Calculated properties

Formula & System & Functional & Remark & Result \\
\hline
the aqueous cleavage of the Mo-O bond of MoO2(OH)-OMoO2OH (a cluster model of MoO3) by two HF & 3 further explicit waters, etchant at 1 mol/L, its parts already together, an alternative to the lowest path found, a path on which the metal first binds the new group & ωB97M-V/SMD//B3LYP-D4 & this method missed its lab check; the metal has fewer neighbors than in many solids, so may react far more easily than its film; the metal may hold too few waters; ωB97M-V's barriers on metals are below measured ones; forms with a further bridge, which can be much lower, were left out & overall free-energy barrier ΔG‡ (25 °C, largest climb from the reactants or any earlier minimum) 39.3 kJ/mol \\
aqueous cleavage of the Si-O bond of Si(CH3)-O at a corner of the cage Si4O6, whose other corners bear H (a cluster model of a low-k organosilicate) by HF2⁻ & microsolvated by 3 extra waters, 1 mol/L etchant, associative route & PBE0-D3(BJ)/SMD//B3LYP-D4 & this method missed its lab check & overall free-energy barrier ΔG‡ (25 °C, largest climb from the reactants or any earlier minimum) 53.4 kJ/mol; decadic logarithm of the Eyring–Polanyi rate per bond in s⁻¹ at 25 °C with etchant at 1 mol dm⁻³ 3.4 \\